DFT results

AsP3Rh7 (space group I4/mmm) by a learned potential, on slabs that it relaxed and DFT didn't => area-weighted surface energy of the Wulff shape (MLIP-relaxed slabs, no DFT relaxation) 1.07 J m-2, relative area of the predominant {hkl} family on the equilibrium crystal shape (ECS), from MLIP-optimized slabs without DFT reoptimization 66 %, equilibrium crystal shape (ECS) flatness (slabs relaxed by ML potential, not DFT) 3.75, Wulff shape elongation (MLIP-relaxed slabs, no DFT relaxation) 1, Wulff shape sphericity (MLIP-relaxed slabs, no DFT relaxation) 0.69
K-Ti-W-In compound KTi2W3In2 (space group P4/nmm) by a learned potential, on slabs that it relaxed and DFT didn't => area-weighted surface energy of the Wulff shape (MLIP-relaxed slabs, no DFT relaxation) 0.37 J m-2, relative area of the predominant {hkl} family on the equilibrium crystal shape (ECS), from MLIP-optimized slabs without DFT reoptimization 83 %, equilibrium crystal shape (ECS) flatness (slabs relaxed by ML potential, not DFT) 9.57, Wulff shape elongation (MLIP-relaxed slabs, no DFT relaxation) 1, Wulff shape sphericity (MLIP-relaxed slabs, no DFT relaxation) 0.45
Rb2Mg7Te8 (space group P-4m2), face: (1 1 9) by a learned potential, on slabs that it relaxed and DFT didn't => area-weighted surface energy of the Wulff shape (MLIP-relaxed slabs, no DFT relaxation) 0.31 J m-2, relative area of the predominant {hkl} family on the equilibrium crystal shape (ECS), from MLIP-optimized slabs without DFT reoptimization 47 %, equilibrium crystal shape (ECS) flatness (slabs relaxed by ML potential, not DFT) 2.5, Wulff shape elongation (MLIP-relaxed slabs, no DFT relaxation) 1, Wulff shape sphericity (MLIP-relaxed slabs, no DFT relaxation) 0.79, area fraction of {119} facets in the Wulff shape (MLIP-relaxed slabs, no DFT relaxation) 23 %
F2ORu (space group C2/c) by a learned potential, on slabs that it relaxed and DFT didn't => area-weighted surface energy of the Wulff shape (MLIP-relaxed slabs, no DFT relaxation) 1.12 J m-2, relative area of the predominant {hkl} family on the equilibrium crystal shape (ECS), from MLIP-optimized slabs without DFT reoptimization 23 %, equilibrium crystal shape (ECS) flatness (slabs relaxed by ML potential, not DFT) 1.09, Wulff shape elongation (MLIP-relaxed slabs, no DFT relaxation) 1.1, Wulff shape sphericity (MLIP-relaxed slabs, no DFT relaxation) 0.96
zirconium cadmium lead boride (Zr5Cd4PbB8) (space group P-6m2) by a learned potential, on slabs that it relaxed and DFT didn't => area-weighted surface energy of the Wulff shape (MLIP-relaxed slabs, no DFT relaxation) 1.03 J m-2, relative area of the predominant {hkl} family on the equilibrium crystal shape (ECS), from MLIP-optimized slabs without DFT reoptimization 69 %, equilibrium crystal shape (ECS) flatness (slabs relaxed by ML potential, not DFT) 4.19, Wulff shape elongation (MLIP-relaxed slabs, no DFT relaxation) 1, Wulff shape sphericity (MLIP-relaxed slabs, no DFT relaxation) 0.67
tin oxide (Sn7O8) (space group F-43m) by a learned potential, on slabs that it relaxed and DFT didn't => area-weighted surface energy of the Wulff shape (MLIP-relaxed slabs, no DFT relaxation) 0.55 J m-2, relative area of the predominant {hkl} family on the equilibrium crystal shape (ECS), from MLIP-optimized slabs without DFT reoptimization 85 %, equilibrium crystal shape (ECS) flatness (slabs relaxed by ML potential, not DFT) 1, Wulff shape elongation (MLIP-relaxed slabs, no DFT relaxation) 1, Wulff shape sphericity (MLIP-relaxed slabs, no DFT relaxation) 0.93
neodymium orthotantalate (NdTaO4) (space group Pbca) by a learned potential, on slabs that it relaxed and DFT didn't => area-weighted surface energy of the Wulff shape (MLIP-relaxed slabs, no DFT relaxation) 1.00 J m-2, relative area of the predominant {hkl} family on the equilibrium crystal shape (ECS), from MLIP-optimized slabs without DFT reoptimization 26 %, equilibrium crystal shape (ECS) flatness (slabs relaxed by ML potential, not DFT) 1.16, Wulff shape elongation (MLIP-relaxed slabs, no DFT relaxation) 1.06, Wulff shape sphericity (MLIP-relaxed slabs, no DFT relaxation) 0.94
ScPdSn (space group F-43m) by a learned potential, on slabs that it relaxed and DFT didn't => area-weighted surface energy of the Wulff shape (MLIP-relaxed slabs, no DFT relaxation) 1.48 J m-2, relative area of the predominant {hkl} family on the equilibrium crystal shape (ECS), from MLIP-optimized slabs without DFT reoptimization 46 %, equilibrium crystal shape (ECS) flatness (slabs relaxed by ML potential, not DFT) 1, Wulff shape elongation (MLIP-relaxed slabs, no DFT relaxation) 1, Wulff shape sphericity (MLIP-relaxed slabs, no DFT relaxation) 0.98